Simulation summary

[r2SCAN] SnIrBr₅ in #4 (remark: with spin-orbit coupling): energy relative to competing phases = 31 meV/atom